Computed values

C4H5LiO2 (C2/c, monoclinic), electrons in the conduction band
functional: HSE06 with spin–orbit coupling
remark: The electrons are so heavy that they may hop rather than move in bands, which the calculation assumes
thermopower S with 1e+18 carriers/cm³ at 900 K: -794 μV K⁻¹
thermopower S with 1e+19 carriers/cm³ at 900 K: -596 μV K⁻¹
thermopower S with 1e+20 carriers/cm³ at 900 K: -396 μV K⁻¹
thermopower S with 1e+21 carriers/cm³ at 900 K: -192 μV K⁻¹

KAlAs2O7 (P-1, triclinic), electrons in the conduction band
functional: HSE06 with spin–orbit coupling
thermopower S with 1e+18 carriers/cm³ at 900 K: -546 μV K⁻¹
thermopower S with 1e+19 carriers/cm³ at 900 K: -349 μV K⁻¹
thermopower S with 1e+20 carriers/cm³ at 900 K: -166 μV K⁻¹